According to MACE-MPA-0 (machine-learned potential), B27 TiSi (+2% uniaxial strain along [001]) has a total energy per atom referenced to zero strain of 4.187 meV atom⁻¹ and a uniaxial tensile stress (negative in compression) of 4.559 GPa.